{"formula": "ScPd3Au3(0001) surface", "sg": "R-3, no. 148", "case": "9.3 Å film", "xc": "v2-sregTM", "DOS within ~0.2 eV of EF [states/eV per atom]": 0.432}